r²SCAN+rVV10 run on isolated slab with 8 metal-atom layers built from bulk P42/nmc ZrO2 in the (112) orientation, planes indexed using lattice constants 3.6, 3.6, 5.2 Å, after adsorption of 3 HF on each face of the 37 Å² cell (remark: not checked against measurements; it may have no barrier to the lower form; only metastable) finished: surface stress along the cell's 5.08 Å edge (positive if tensile) = -0.33 N/m, surface stress perpendicular to the cell's 5.08 Å edge (positive if tensile) = -0.23 N/m, magnitude of the shear surface stress along the cell's 5.08 Å edge = 0.55 N/m